neutral aqueous hydrolysis of Ti(OH)$_3$–OTi(OH)$_3$ (a cluster mimicking TiO$_2$) at the Ti–O bond, model with 4 extra explicit waters, bond hydrolysis in pure water; PBE0-D3(BJ)/SMD//B3LYP-D4 (remark: this method missed its lab check; the change with temperature is unreliable; the metal has fewer neighbors than in many solids, so may react far more easily than its film; the metal may hold too few waters; ωB97M-V's barriers on metals are below measured ones; forms with a further bridge, which can be much lower, were left out); log10 of the Eyring rate constant per bond (s⁻¹) in pure water at 80 °C 2.5; log10 of the Eyring rate constant per bond (s⁻¹) in pure water at 160 °C 2.2
water-induced Ge–Ge bond scission in the Ge(GeH$_3$)(OH)$_2$-GeH$_3$ cluster model of germanium in aqueous solution, direct pathway with no adduct intermediate, in pure water, 2 extra water molecules treated explicitly; LC-ωPBE-D3(BJ)/SMD//B3LYP-D4 (remark: this method missed its lab check; the change with temperature is unreliable; ωB97M-V's barriers for Ge and SiGe are far above those from measured etch rates); log10 of the Eyring rate constant per bond (s⁻¹) in pure water at 80 °C -12.7; log10 of the Eyring rate constant per bond (s⁻¹) in pure water at 160 °C -9.7
the aqueous cleavage of the Si-Si bond of SiH(SiH3)2-SiH3 (a cluster model of silicon) by water, 4 further explicit waters, in pure water, direct path with no adduct; PBE0-D3(BJ)/SMD//B3LYP-D4 (remark: this method missed its lab check; the change with temperature is unreliable); log10 of the Eyring rate constant per bond (s⁻¹) in pure water at 80 °C -9.7; log10 of the Eyring rate constant per bond (s⁻¹) in pure water at 160 °C -7.2
reaction of the SiGe model cluster SiH$_3$-GeH$_3$ with OH⁻ and N(CH$_3$)$_4$⁺ in water that breaks the Si–Ge bond, associative mechanism, 3 additional explicit waters, preformed etchant complex at 1 mol/L; PBE0-D3(BJ)/SMD//B3LYP-D4 (remark: this method missed its lab check; the change with temperature is unreliable; ωB97M-V's barriers for Ge and SiGe are far above those from measured etch rates); per-bond log10 TST rate (rate in s⁻¹) for 1 M preassociated etchant at T = 80 °C 4.3
Si-N bond breaking by H2O, with assistance from H$_3$PO$_4$, in the water-solvated SiF$_3$-NHSi(CH$_3$)$_3$ cluster model of SiCN, 3 additional explicit H₂O, etchant at 1 mol L⁻¹, associative reaction path; ωB97M-V/C-PCM//B3LYP-D4 (remark: this method missed its lab check; the change with temperature is unreliable; ωB97M-V's Si-N barriers are far below those from measured etch rates); base-10 logarithm of the per-bond Eyring rate in s⁻¹ at 80 °C and an etchant concentration of 1 mol L⁻¹ 3.0; base-10 logarithm of the per-bond Eyring rate in s⁻¹ at 160 °C and an etchant concentration of 1 mol L⁻¹ 4.5
water-induced Si–Si bond scission in the Si(OH)$_3$-SiH$_2$SiH$_3$ cluster model of silicon in aqueous solution, +3 explicit H2O, pure H2O, associative; LC-ωPBE-D3(BJ)/SMD//B3LYP-D4 (remark: this method missed its lab check; the change with temperature is unreliable); log10 of the Eyring rate constant per bond (s⁻¹) in pure water at 80 °C -4.1; log10 of the Eyring rate constant per bond (s⁻¹) in pure water at 160 °C -2.6
the aqueous cleavage of the Si-O bond of Si(OH)2F-OSi(OH)3 (a cluster model of SiO2) by acid hydrolysis with H3O⁺, 4 further explicit waters, etchant at 1 mol/L, associative path; r2SCAN-D4/SMD//B3LYP-D4 (remark: this method missed its lab check; the change with temperature is unreliable; probably too high, as the hydronium must stay beside the bond); base-10 logarithm of the per-bond Eyring rate in s⁻¹ at 80 °C and an etchant concentration of 1 mol L⁻¹ 2.1; base-10 logarithm of the per-bond Eyring rate in s⁻¹ at 160 °C and an etchant concentration of 1 mol L⁻¹ 1.9
reaction of HF with Ge(OH)$_3$–OSiH$_3$ (model compound for oxidized SiGe) that cleaves the Ge–O linkage in aqueous solution, 6 additional explicit H₂O, etchant at 1 mol L⁻¹, associative reaction path; r2SCAN-D4/SMD//B3LYP-D4 (remark: this method missed its lab check; the change with temperature is unreliable); base-10 logarithm of the per-bond Eyring rate in s⁻¹ at 80 °C and an etchant concentration of 1 mol L⁻¹ 6.9
aqueous cleavage of the Hf-O bond of Hf(OH)3-OY(OH)2(H2O) (a cluster model of doped or mixed HfO2) by F⁻, explicit solvation by 3 further H2O, 1 mol dm⁻³ etchant, mechanism in which the metal first coordinates the new ligand; LC-ωPBE-D3(BJ)/SMD//B3LYP-D4 (remark: this method missed its lab check; the change with temperature is unreliable; the metal has fewer neighbors than in many solids, so may react far more easily than its film; the metal may hold too few waters; ωB97M-V's barriers on metals are below measured ones; forms with a further bridge, which can be much lower, were left out); base-10 logarithm of the per-bond Eyring rate in s⁻¹ at 80 °C and an etchant concentration of 1 mol L⁻¹ 5.6
SiF$_3$–OSi(OH)$_3$ + H$_3$O⁺(aq) (Si–O acid hydrolysis, SiO$_2$ cluster model), etchant at 1 mol/L, no additional explicit waters, associative path; ωB97M-V/C-PCM//B3LYP-D4 (remark: this method missed its lab check; the change with temperature is unreliable; with so few waters the barrier may be far off); base-10 logarithm of the per-bond Eyring rate in s⁻¹ at 80 °C and an etchant concentration of 1 mol L⁻¹ -1.5; base-10 logarithm of the per-bond Eyring rate in s⁻¹ at 160 °C and an etchant concentration of 1 mol L⁻¹ 0.1
HF$_2$⁻-induced Ge-H bond rupture in the GeH$_2$(SiH$_3$)-H cluster of SiGe, with NH$_4$⁺, in water, 3 more waters included explicitly, 1 mol dm⁻³ etchant with its components already associated, proceeds directly with no adduct; PBE0-D3(BJ)/SMD//B3LYP-D4 (remark: this method missed its lab check; the change with temperature is unreliable; ωB97M-V's barriers for Ge and SiGe are far above those from measured etch rates); per-bond log10 TST rate (rate in s⁻¹) for 1 M preassociated etchant at T = 80 °C -7.3
Si–N bond-breaking reaction between NH$_3$ and Si(NH$_2$)$_3$-NH$_2$ (silicon nitride in the cluster approximation) under aqueous conditions, 3 additional explicit H₂O, etchant at 1 mol L⁻¹, associative reaction path; LC-ωPBE-D3(BJ)/SMD//B3LYP-D4 (remark: this method missed its lab check; the change with temperature is unreliable; ωB97M-V's Si-N barriers are far below those from measured etch rates); base-10 logarithm of the per-bond Eyring rate in s⁻¹ at 80 °C and an etchant concentration of 1 mol L⁻¹ 1.7
aqueous-phase breaking of the Ge-H bond of GeF$_3$-H by the F⁻ ion, 3 additional explicit H₂O, etchant at 1 mol L⁻¹, associative reaction path; r2SCAN-D4/SMD//B3LYP-D4 (remark: this method missed its lab check; ωB97M-V's barriers for Ge and SiGe are far above those from measured etch rates); base-10 logarithm of the per-bond Eyring rate in s⁻¹ at 25 °C and an etchant concentration of 1 mol L⁻¹ -1.4
the aqueous oxidation of the Ge-H bond of Ge(SiH3)3-H (a cluster model of SiGe) by peracetic acid with HF, 3 further explicit waters, etchant at 1 mol/L, its parts already together, one-step oxidation; r2SCAN-D4/SMD//B3LYP-D4 (remark: this method missed its lab check; the change with temperature is unreliable; B3LYP-D4 and ωB97M-V disagree, so the saddle may be misplaced; ωB97M-V's barriers for Ge and SiGe are far above those from measured etch rates); per-bond log10 TST rate (rate in s⁻¹) for 1 M preassociated etchant at T = 80 °C 2.0
aqueous Si(OH)$_3$-GeH$_3$ + HF + H$_3$O⁺ reaction (Si–Ge cleavage, SiGe cluster model), associative mechanism, 3 additional explicit waters, preformed etchant complex at 1 mol/L; PBE0-D3(BJ)/SMD//B3LYP-D4 (remark: this method missed its lab check; the change with temperature is unreliable; ωB97M-V's barriers for Ge and SiGe are far above those from measured etch rates); per-bond log10 TST rate (rate in s⁻¹) for 1 M preassociated etchant at T = 80 °C -0.3
the aqueous oxidation of the Si-Si bond of Si(OH)-Si at a corner of a ten-atom cage cut from silicon and capped with H, as on a (111) face (a cluster model of silicon) by ClO⁻, 3 further explicit waters, etchant at 1 mol/L, one-step oxidation; r2SCAN-D4/SMD//B3LYP-D4 (remark: this method missed its lab check; the change with temperature is unreliable; only the oxidant's O transfer was searched, and its Cl transfer may be much faster); base-10 logarithm of the per-bond Eyring rate in s⁻¹ at 80 °C and an etchant concentration of 1 mol L⁻¹ 5.9
Si–N bond cleavage in SiF$_3$-NHSiH$_3$ (silicon nitride cluster model) via acid hydrolysis with aqueous H$_3$O⁺, 1 further explicit water, etchant at 1 mol/L, associative path; ωB97M-V/C-PCM//B3LYP-D4 (remark: this method missed its lab check; the change with temperature is unreliable; with so few waters the barrier may be far off; ωB97M-V's Si-N barriers are far below those from measured etch rates); base-10 logarithm of the per-bond Eyring rate in s⁻¹ at 80 °C and an etchant concentration of 1 mol L⁻¹ 5.2; base-10 logarithm of the per-bond Eyring rate in s⁻¹ at 160 °C and an etchant concentration of 1 mol L⁻¹ 5.3
aqueous reaction in which the HO$_2$⁻ anion oxidizes the germanium–silicon bond of the SiGe model cluster GeH$_2$(SiH$_3$)-SiH$_3$, with 4 extra water molecules treated explicitly, 1 mol L⁻¹ etchant, oxidation via a multistep mechanism; PBE0-D3(BJ)/SMD//B3LYP-D4 (remark: this method missed its lab check; the change with temperature is unreliable; ωB97M-V's barriers for Ge and SiGe are far above those from measured etch rates); base-10 logarithm of the per-bond Eyring rate in s⁻¹ at 80 °C and an etchant concentration of 1 mol L⁻¹ 4.0
aqueous H$_3$PO$_4$ attack on the In-O bond joining In(OH)$_2$(H$_2$O) and OGa(OH)$_2$(H$_2$O) in a cluster model of an In/Ga/Zn/Sn oxide like IGZO or ITO, explicit solvation by 3 further H2O, 1 mol dm⁻³ etchant, mechanism in which the metal first coordinates the new ligand; PBE0-D3(BJ)/SMD//B3LYP-D4 (remark: this method missed its lab check; the change with temperature is unreliable; the metal has fewer neighbors than in many solids, so may react far more easily than its film; the metal may hold too few waters; ωB97M-V's barriers on metals are below measured ones; forms with a further bridge, which can be much lower, were left out); base-10 logarithm of the per-bond Eyring rate in s⁻¹ at 80 °C and an etchant concentration of 1 mol L⁻¹ 6.1; base-10 logarithm of the per-bond Eyring rate in s⁻¹ at 160 °C and an etchant concentration of 1 mol L⁻¹ 7.3
aqueous cleavage of the Ge-Ge bond of GeH(GeH$_3$)$_2$-GeH$_3$ (a cluster model of germanium) by HF with H$_3$O⁺, explicit solvation +3 H2O, 1 M etchant, components pre-bound, dissociative mechanism; r2SCAN-D4/SMD//B3LYP-D4 (remark: this method missed its lab check; the change with temperature is unreliable; ωB97M-V's barriers for Ge and SiGe are far above those from measured etch rates); per-bond log10 TST rate (rate in s⁻¹) for 1 M preassociated etchant at T = 80 °C -12.9
Si-N bond-breaking reaction in wet etching of silicon nitride by aqueous H$_3$PO$_4$ plus H$_3$O⁺ (cluster model Si(OH)$_3$-N(SiH$_3$)$_2$), associative mechanism, 3 additional explicit waters, preformed etchant complex at 1 mol/L; ωB97M-V/C-PCM//B3LYP-D4 (remark: this method missed its lab check; the change with temperature is unreliable; ωB97M-V's Si-N barriers are far below those from measured etch rates); per-bond log10 TST rate (rate in s⁻¹) for 1 M preassociated etchant at T = 80 °C 3.1; per-bond log10 TST rate (rate in s⁻¹) for 1 M preassociated etchant at T = 160 °C 2.9
the aqueous cleavage of the Si-H bond of Si-H at a corner of a ten-atom cage cut from silicon and capped with H, as on a (111) face (a cluster model of silicon) by HF2⁻ with NH4⁺, 3 further explicit waters, etchant at 1 mol/L, its parts already together, direct path with no adduct; PBE0-D3(BJ)/SMD//B3LYP-D4 (remark: this method missed its lab check; the change with temperature is unreliable); per-bond log10 TST rate (rate in s⁻¹) for 1 M preassociated etchant at T = 80 °C -6.3
Si–Ge bond cleavage in SiH$_2$(GeH$_3$)-GeH$_3$ (a cluster model of SiGe) by HF$_2$⁻ in aqueous solution, 6 additional explicit H₂O, etchant at 1 mol L⁻¹, associative reaction path; LC-ωPBE-D3(BJ)/SMD//B3LYP-D4 (remark: this method missed its lab check; the change with temperature is unreliable; rough, as its top isn't a saddle; ωB97M-V's barriers for Ge and SiGe are far above those from measured etch rates); base-10 logarithm of the per-bond Eyring rate in s⁻¹ at 80 °C and an etchant concentration of 1 mol L⁻¹ -4.0
Si-N bond breaking by H2O, with assistance from H$_3$PO$_4$, in the water-solvated Si(OH)$_3$-N(CH$_3$)$_2$ cluster model of SiCN, 3 additional explicit H₂O, etchant at 1 mol L⁻¹, associative reaction path; ωB97M-V/C-PCM//B3LYP-D4 (remark: this method missed its lab check; the change with temperature is unreliable; ωB97M-V's Si-N barriers are far below those from measured etch rates); base-10 logarithm of the per-bond Eyring rate in s⁻¹ at 80 °C and an etchant concentration of 1 mol L⁻¹ 9.8; base-10 logarithm of the per-bond Eyring rate in s⁻¹ at 160 °C and an etchant concentration of 1 mol L⁻¹ 9.7